Within SCAN, Sc$_{2}$Y$_{3}$AlN$_{6}$ [#65] (remark: doubtful: it includes the strain energy of another functional's geometry) is found to have an E$_{f}$ of -1.83 eV/atom. Within DFT (r2SCAN), In4Ga3AlSb8 [P-4m2] is found to have an E$_{f}$ of -0.22 eV/atom.